Calculations on Mo2Ti3 [R-3m] with HSE12s yield a calculated bandgap of 0.00 eV.
With PET-OMAD-S (machine-learned potential), we obtain for Sr4YTe5 [I4/m] an average volume per atom of 34.0 Å^3/atom.